DFT results

Q: What does HSE06 ΔSCF give for an N atom (bonded to 3 Ga at 1.90 to 1.92 Å and 1 Al at 2.06 Å; 3.3 Å from the defect's centre; 1.0 Å into the GaN from the interface at the N face (000-1) of GaN) at an N dangling bond (backed by three Ga) with S in place of the N (charge 0; 0.6 Å into the GaN from the interface at the N face (000-1) of GaN) in a stack of Al2SiO5 on GaN(0001) (remark: atoms' shifts narrowly missed their lab check; one small model of the interface)?
A: The N 1s core-level shift relative to the mean binding energy inside defect-free GaN is -0.66 eV.

Q: What does RPBE on rescaled r2SCAN geometries give for an interstitial phosphorus atom (P_i) in Ni3Si [Pm-3m] (another low site, P next to 8 Ni and 2 Si, host Ni displaced off the lattice sites, 1.01 Å from the nearest ideal Ni site) (remark: not checked against measurements; the small cell strains the interstitial, raising its energy)?
A: The E − E_ref (no ZPE, ref. = most stable site in r2SCAN, with P adjacent to 6 Ni + 2 Si) is 0.09 eV.

Task: estimate the LAK on r2SCAN geometries result for O-substituted 3C-SiC (F-43m) at a doping level of 3.0×10²¹ atoms/cm³ (6.25% of Si lattice positions) (periodic array of neutral dopants, at the undoped r2SCAN lattice, site symmetry mm2, no spin-orbit coupling) (remark: not checked against measurements; one dopant per cell can't show mixed charge states).
Answer: ratio of free-carrier concentration in the host bands to dopant concentration 0.00

Q: What does ωB97X-D3(BJ) give for the gas-phase formation of RuH3(O)F and SiH3F from RuH2(O)F2 and SiH4 via ligand exchange (remark: a species has a lower, rearranged form)?
A: The r_Ru–H (new bond in product 1) is 1.57 Å, the first-product Mayer bond order for the newly created Ru–H bond is 0.89 and the Hirshfeld charge of Ru in the first product is 0.62 e.